* wurtzite Zn0.67Mg0.33O with Ga on 12.5% of the cation sites and compensating vacancies on 6.25% of the cation sites, stress-free, one quasi-random Zn23Mg16Ga6O48 cell: r2SCAN+rVV10 density ρ 4.595 g cm⁻³, effective frequency of polar phonons polarized perpendicular to c 437 cm^-1, effective IR-active phonon frequency for E ∥ c 341 cm^-1
* a-In–Ga–Zn–O with cation ratio In:Ga:Zn = 2:2:1, O atom (bonded to 2 In, 1 Ga and 1 Zn; 2.81 Å from the defect) at interstitial H (charge -1; as a hydroxyl; nearest metals Zn at 2.3 Å, Zn at 2.4 Å, Ga at 2.7 Å, Zn at 2.7 Å and Ga at 2.7 Å): HSE06 on r2SCAN geometries (remark: such values missed their lab check; a learned potential made the glass; the structure isn't a minimum in HSE06; metals trap two of the electrons, and in HSE06 such forms are almost never as stable as charge +1) ¹⁷O C_Q -1.74 MHz
* wurtzite zinc oxide (space group P63mc), Co incorporated on the Zn sublattice, charge +1, spin 2, about Cs symmetry, nucleus: Co with 4 O at 1.86 to 1.89 Å, part of the defect and with the most spin: DD-PBE0 on HSE06 geometries (remark: not checked against measurements) quadrupolar coupling constant C_Q of ⁵⁹Co 214 MHz
* thermal ALD of Ni2Si on Ni-terminated δ-Ni2Si(100) (axes b < a < c) from Ni(iPr-amd)2, then Si2Cl6, then H2, doses: 10 Pa for 2 s then 100 Pa for 10 s then 100 Pa for 10 s, with 5 s purges, iPr-amd: N,N'-diisopropylacetamidinate: a mean-field microkinetic model on r2SCAN+rVV10//rev-vdW-DF2 (worse than guessing on published processes) (remark: this model missed its lab check; growth from the precursor alone may be false; the model has no sink for the precursor's carbon, so any that stays limits growth; unlimited, CVD-like growth from an endless supply of gas, with solid C favoured; the precursor alone deposits more if its residues can form a compound) net Ni GPC at 300 °C 1.6 atoms/nm², net Si GPC at 300 °C 0.95 atoms/nm²
* amorphous InGaZnO4 with 6.9 OH groups/nm², N atom (in C6H18N3Ti; bonded to 2 C and Ti; one of 2 alike) of the adsorbed product of the step O-H* + Ti(NMe2)4 → O-Ti(NMe2)3* + HNMe2, surface coverage 0.86 nm⁻²: HSE06 ΔSCF on r2SCAN+rVV10 geometries (remark: its lab check passed, but had no case like this; one small patch, and a learned potential made the glass; the surface is metastable, as it has a lower form; the product may have lower forms) BE(N 1s) relative to E_vac of the surface prior to adsorption (single-line experimental calibration) 402.18 eV
* bare anatase TiO2 (001) slab, etch step CH3Cl(g) → CH3 (on 1 O) + Cl (on 1 Ti) (CH3Cl breaking its C-Cl bond), periodic surface cell, 1.28 nm² in area: ωB97M-V//r2SCAN+rVV10 (remark: not checked against measurements) energy of adsorption before the reaction step (negative if bound) -0.59 eV, energy of the product relative to the separated reactants -1.45 eV
* adsorbed CH2CC on Ni/Si-terminated NiSi(111): RPBE//rev-vdW-DF2 (remark: the same calculation in rev-vdW-DF2 missed its lab check) formation energy (reference species: CH4(g), H2(g)) 4.79 eV
* Si0.5Ge0.5(100)-(2×1) with one H per dimer atom, after substituting I for 0.8 H per nm², reaction H(surface) + HI(g) → I(surface) + H2(g), periodic surface cell, 1.23 nm² in area: rev-vdW-DF2//r2SCAN+rVV10 (remark: r2SCAN+rVV10 missed its lab check on metals; one random arrangement of the alloy) coverage-averaged reaction energy, 0 → this coverage -1.03 eV
* the reaction CH3C(O)CHCHCHCH* → CH3C(O)CHCCHCH* + H* on Ir(111): r2SCAN+rVV10//rev-vdW-DF2 (remark: the same calculation in rev-vdW-DF2 missed its lab check) forward activation barrier from the adsorbed reactant 0.37 eV
* the gas-phase dissociative ionization e⁻ + SiMe2(NH2) → SiMe(NH2) + CH3⁺ + 2 e⁻: PBE0-D3(BJ)//ωB97X-D3(BJ) (remark: not checked against measurements) E_th (thermochemical, 0 K) 12.20 eV
* amorphous In-Ga-O with In:Ga = 1:2, O atom (bonded to 2 In and 1 Ga; 3.40 Å from the defect) at an O vacancy (charge 0; the missing O was bonded to 4 In; nearest metals In at 1.9 Å, In at 2.1 Å, In at 2.2 Å, Ga at 3.3 Å and In at 3.6 Å): DFT (r2SCAN) (remark: such values missed their lab check; a learned potential made the glass) ¹⁷O C_Q 3.65 MHz, asymmetry parameter η of the electric field gradient tensor 0.53
* an O vacancy near the interface of SiO2 on Si(001) (model 2), 1.4 Å into the Si from interface 1, total charge 0, reaction: Si-Si + H2 → Si-H + H-Si: r2SCAN+rVV10 (remark: one path at one site in one model; may include a change elsewhere in the stack; the reactants have a lower arrangement; not checked against measurements) energy of the initial state with respect to the neutral site plus free H2 0.01 eV